Within r²SCAN, an O atom (bonded to 4 Ga; to 3 Ga without the defect; 3.78 Å from the defect) at an O vacancy (charge +2; the missing O was bonded to 3 Ga; nearest metals Ga at 2.0 Å, Ga at 2.0 Å, Ga at 2.3 Å, Ga at 2.8 Å and Ga at 3.0 Å) in a-InGaO (In:Ga = 1:5) (remark: such values missed their lab check; a learned potential made the glass) is found to have a quadrupole coupling C_Q of ¹⁷O of 4.21 MHz and a field-gradient asymmetry η of 0.58.

An O atom (bonded to 2 Ga and 1 Zn; 3.39 Å from the defect) at an O vacancy (charge +2; the missing O was bonded to 2 Ga and 1 Zn; nearest metals Ga at 2.5 Å, Zn at 2.7 Å, Ga at 2.7 Å, Ga at 2.9 Å and Ga at 3.1 Å) in amorphous In-Ga-Zn oxide (In:Ga:Zn = 1:2:1) was studied in LAK on r2SCAN geometries (remark: such values missed their lab check; a learned potential made the glass), where its quadrupole coupling C_Q of ¹⁷O equals 5.15 MHz.

An O atom (bonded to 3 Ga; 3.03 Å from the defect) at interstitial H (charge +1; as a hydroxyl; nearest metals Ga at 2.3 Å, Zn at 2.5 Å, Zn at 2.5 Å, Ga at 2.9 Å and Ga at 3.1 Å) in amorphous Ga-Zn oxide (Ga:Zn = 2:1) was studied in LAK on r2SCAN geometries (remark: such values missed their lab check; a learned potential made the glass), where its quadrupole coupling C_Q of ¹⁷O equals 4.84 MHz.

An O atom (bonded to 2 In and 2 Zn; 2.82 Å from the defect) at an O vacancy holding one H (charge -1; as H on metal; the missing O was bonded to 3 In; nearest metals In at 1.9 Å, In at 2.2 Å, In at 2.2 Å, Zn at 3.5 Å and Zn at 3.5 Å) in amorphous In-Ga-Zn oxide (In:Ga:Zn = 3:1:2) was studied in HSE06 on r2SCAN geometries (remark: such values missed their lab check; a learned potential made the glass; it may ionize in a larger cell; metals trap two of the electrons, and in HSE06 such forms are almost never as stable as charge +1; includes a lasting rearrangement of the glass), where its quadrupole coupling C_Q of ¹⁷O equals 1.94 MHz.

Within r²SCAN, an O atom (bonded to 3 In; 3.43 Å from the defect) at an O vacancy (charge 0; the missing O was bonded to 2 Ga; nearest metals Ga at 1.6 Å, Ga at 1.7 Å, Ga at 2.6 Å, In at 3.3 Å and In at 3.5 Å) in a-InGaO (In:Ga = 1:2) (remark: such values missed their lab check; a learned potential made the glass) is found to have a quadrupole coupling C_Q of ¹⁷O of 4.72 MHz and a field-gradient asymmetry η of 0.22.

An O atom (bonded to 3 In and 1 Zn; 3.16 Å from the defect) at interstitial H (charge +1; as a hydroxyl; nearest metals In at 2.5 Å, In at 2.6 Å, In at 2.7 Å, In at 2.8 Å and In at 3.2 Å) in a-InZnO (In:Zn = 5:1) was studied in r²SCAN (remark: such values missed their lab check; a learned potential made the glass), where its quadrupole coupling C_Q of ¹⁷O equals -2.21 MHz and its field-gradient asymmetry η equals 0.85.

Within LAK on r2SCAN geometries, an O atom (bonded to 3 Ga; 2.52 Å from the defect) at an O vacancy (charge +2; the missing O was bonded to 3 Ga; nearest metals Ga at 1.8 Å, Ga at 2.5 Å, Ga at 2.5 Å, Ga at 2.5 Å and Ga at 3.1 Å) in amorphous Ga2O3 (remark: such values missed their lab check; a learned potential made the glass; includes a lasting rearrangement of the glass) is found to have a quadrupole coupling C_Q of ¹⁷O of 5.61 MHz.

Within HSE06 on r2SCAN geometries, an O atom (bonded to 1 Ga and 3 Zn; 3.06 Å from the defect) at an O vacancy holding one H (charge -1; as H on metal; the missing O was bonded to 4 In; nearest metals In at 1.7 Å, In at 1.8 Å, In at 2.2 Å, In at 2.4 Å and Zn at 3.2 Å) in amorphous phase of In-Ga-Zn-O with 5:1:3 cation stoichiometry (remark: such values missed their lab check; a learned potential made the glass; it may ionize in a larger cell; metals trap two of the electrons, and in HSE06 such forms are almost never as stable as charge +1) is found to have a quadrupole coupling C_Q of ¹⁷O of -1.56 MHz.

Within HSE06 on r2SCAN geometries, an O atom (neighbours Ga at 1.91 Å (which has 3 O), In at 2.20 Å (6 O), In at 2.22 Å (5 O), In at 2.31 Å (6 O); 2.61 Å from the defect) at an O vacancy with one H 3.5 Å away (charge -1; as H on metal; the missing O was bonded to 2 In and 1 Ga; the metals nearest to the vacant site are In at 1.7 Å, In at 1.8 Å, In at 2.1 Å, In at 3.0 Å and In at 3.6 Å) in amorphous phase of In-Ga-Zn-O with 4:1:1 cation stoichiometry (remark: such values missed their lab check; a learned potential made the glass; it may ionize in a larger cell; metals trap two of the electrons, and in HSE06 such forms are almost never as stable as charge +1) is found to have a quadrupole coupling C_Q of ¹⁷O of -1.04 MHz and a field-gradient asymmetry η of 0.68.

Within r²SCAN, an O atom (bonded to 3 In and 1 Ga at 1.88 to 2.35 Å) in amorphous phase of In-Ga-Zn-O with 3:2:1 cation stoichiometry (defect-free, quenched sample 6) (remark: such values missed their lab check; a learned potential made the glass) is found to have a quadrupole coupling C_Q of ¹⁷O of 2.72 MHz and a field-gradient asymmetry η of 0.75.

Within r²SCAN, an O atom (bonded to 2 Ga and 1 Zn; 3.64 Å from the defect) at interstitial H (charge -1; as a hydroxyl; nearest metals Ga at 2.4 Å, Ga at 2.5 Å, Ga at 2.6 Å, Ga at 2.6 Å and Ga at 2.9 Å) in a-GaZnO (Ga:Zn = 5:1) (remark: such values missed their lab check; a learned potential made the glass; metals trap two of the electrons; includes a lasting rearrangement of the glass) is found to have a quadrupole coupling C_Q of ¹⁷O of 4.49 MHz and a field-gradient asymmetry η of 0.19.

An O atom (bonded to 2 In and 1 Zn; 2.92 Å from the defect) at interstitial H (charge +1; as a hydroxyl; nearest metals Ga at 2.4 Å, In at 2.6 Å, Zn at 2.9 Å, In at 3.1 Å and In at 3.2 Å) in amorphous phase of In-Ga-Zn-O with 5:1:6 cation stoichiometry was studied in r²SCAN (remark: such values missed their lab check; a learned potential made the glass), where its quadrupole coupling C_Q of ¹⁷O equals 6.15 MHz and its field-gradient asymmetry η equals 0.40.

Within HSE06 on r2SCAN geometries, an O atom (bonded to 1 In and 2 Ga at 1.78 to 2.14 Å) in a-InGaO (In:Ga = 1:1) (defect-free, quenched sample 8) (remark: such values missed their lab check; a learned potential made the glass) is found to have a quadrupole coupling C_Q of ¹⁷O of 6.16 MHz.

An O atom (bonded to 2 In and 1 Ga; 2.34 Å from the defect) at interstitial H (charge -1; as H on metal; nearest metals Ga at 1.6 Å, Ga at 2.9 Å, In at 2.9 Å, In at 3.0 Å and Ga at 3.2 Å) in a-InGaO (In:Ga = 3:1) was studied in r²SCAN (remark: such values missed their lab check; a learned potential made the glass; usually not the lowest form at this charge), where its quadrupole coupling C_Q of ¹⁷O equals 6.31 MHz and its field-gradient asymmetry η equals 0.33.

An O atom (bonded to 1 Ga and 3 Zn; 3.07 Å from the defect) at an O vacancy holding one H (charge -1; as H on metal; the missing O was bonded to 4 Zn; nearest metals Zn at 1.7 Å, Zn at 2.0 Å, Zn at 2.3 Å, Zn at 2.7 Å and Zn at 3.3 Å) in a-GaZnO (Ga:Zn = 1:2) was studied in HSE06 on r2SCAN geometries (remark: such values missed their lab check; a learned potential made the glass; it may ionize in a larger cell; metals trap two of the electrons, and in HSE06 such forms are almost never as stable as charge +1; includes a lasting rearrangement of the glass), where its quadrupole coupling C_Q of ¹⁷O equals 1.84 MHz.

Within HSE06 on r2SCAN geometries, an O atom (bonded to 2 Ga and 2 Zn; 3.67 Å from the defect) at an O vacancy (charge 0; the missing O was bonded to 3 Ga and 1 Zn; nearest metals Ga at 1.4 Å, Ga at 1.8 Å, Ga at 2.4 Å, Zn at 2.5 Å and Ga at 3.7 Å) in amorphous In-Ga-Zn oxide (In:Ga:Zn = 1:4:1) (remark: such values missed their lab check; a learned potential made the glass) is found to have a quadrupole coupling C_Q of ¹⁷O of -2.29 MHz.

An O atom (bonded to 2 In and 2 Zn; 2.97 Å from the defect) at an O vacancy holding two H (charge +2; as one H on metal and a hydroxyl; the missing O was bonded to 3 In and 1 Zn; nearest metals In at 2.1 Å, In at 2.1 Å, Zn at 2.5 Å, In at 2.6 Å and Zn at 3.2 Å) in amorphous phase of In-Ga-Zn-O with 2:1:3 cation stoichiometry was studied in LAK on r2SCAN geometries (remark: such values missed their lab check; a learned potential made the glass), where its quadrupole coupling C_Q of ¹⁷O equals -1.37 MHz.

An O atom (bonded to 1 In and 2 Ga; 2.86 Å from the defect) at interstitial H (charge -1; as a hydroxyl; nearest metals Zn at 2.4 Å, In at 2.5 Å, In at 2.5 Å, Ga at 2.7 Å and Ga at 2.7 Å) in amorphous phase of In-Ga-Zn-O with 2:3:1 cation stoichiometry was studied in LAK on r2SCAN geometries (remark: such values missed their lab check; a learned potential made the glass; metals trap two of the electrons, and in HSE06 such forms are almost never as stable as charge +1), where its quadrupole coupling C_Q of ¹⁷O equals 5.03 MHz.

Within r²SCAN, an O atom (neighbours Ga at 2.08 Å (which has 5 O), In at 2.17 Å (4 O), In at 2.25 Å (5 O), In at 2.32 Å (6 O); 3.05 Å from the defect) at an O vacancy (charge +2; the missing O was bonded to 3 In; nearest metals In at 2.3 Å, In at 2.6 Å, Ga at 2.9 Å, In at 3.3 Å and Ga at 3.4 Å) in amorphous In-Ga oxide (In:Ga = 2:1) (remark: such values missed their lab check; a learned potential made the glass) is found to have a quadrupole coupling C_Q of ¹⁷O of 5.29 MHz and a field-gradient asymmetry η of 0.77.

An O atom (bonded to 4 In; 3.66 Å from the defect) at an O vacancy (charge +2; the missing O was bonded to 4 In; nearest metals In at 2.3 Å, In at 2.5 Å, In at 2.5 Å, In at 3.1 Å and In at 3.6 Å) in amorphous phase of In-Ga-Zn-O with 10:1:1 cation stoichiometry was studied in HSE06 on r2SCAN geometries (remark: such values missed their lab check; a learned potential made the glass), where its quadrupole coupling C_Q of ¹⁷O equals -1.57 MHz.

Within HSE06 on r2SCAN geometries, an O atom (bonded to 1 In, 1 Ga and 2 Zn; 2.68 Å from the defect) at an O vacancy holding one H (charge -1; as H on metal; the missing O was bonded to 3 Ga; nearest metals Ga at 1.7 Å, Ga at 2.0 Å, Ga at 2.2 Å, Ga at 3.0 Å and Zn at 3.3 Å) in amorphous InGaZnO4 (cooled at 3 K/ps) (remark: such values missed their lab check; a learned potential made the glass; metals trap two of the electrons, and in HSE06 such forms are almost never as stable as charge +1) is found to have a quadrupole coupling C_Q of ¹⁷O of -2.30 MHz.

An O atom (bonded to 4 In; 3.10 Å from the defect) at an O vacancy with one H 2.5 Å away (charge -1; as H on metal; the missing O was bonded to 3 In; the metals nearest to the vacant site are In at 1.7 Å, In at 2.0 Å, In at 2.5 Å, In at 3.3 Å and In at 4.0 Å) in am-In2O3 was studied in HSE06 on r2SCAN geometries (remark: such values missed their lab check; a learned potential made the glass; it may ionize in a larger cell; metals trap two of the electrons, and in HSE06 such forms are almost never as stable as charge +1), where its quadrupole coupling C_Q of ¹⁷O equals 1.80 MHz.

Within r²SCAN, an O atom (bonded to 1 Ga and 3 Zn; 3.51 Å from the defect) at interstitial H (charge -1; as a hydroxyl; nearest metals Ga at 2.4 Å, Zn at 2.6 Å, Zn at 2.7 Å, Zn at 2.8 Å and Zn at 2.8 Å) in a-GaZnO (Ga:Zn = 1:5) (remark: such values missed their lab check; a learned potential made the glass; metals trap two of the electrons, and in HSE06 such forms are almost never as stable as charge +1; includes a lasting rearrangement of the glass; the sign means little, as η is near 1) is found to have a quadrupole coupling C_Q of ¹⁷O of -2.66 MHz and a field-gradient asymmetry η of 0.97.

Within HSE06 on r2SCAN geometries, an O atom (bonded to 2 In and 2 Zn; 3.85 Å from the defect) at interstitial H (charge +1; as a hydroxyl; nearest metals Zn at 2.5 Å, In at 2.6 Å, In at 2.6 Å, In at 2.7 Å and In at 3.1 Å) in a-InZnO (In:Zn = 1:1) (remark: such values missed their lab check; a learned potential made the glass; includes a lasting rearrangement of the glass) is found to have a quadrupole coupling C_Q of ¹⁷O of 2.39 MHz.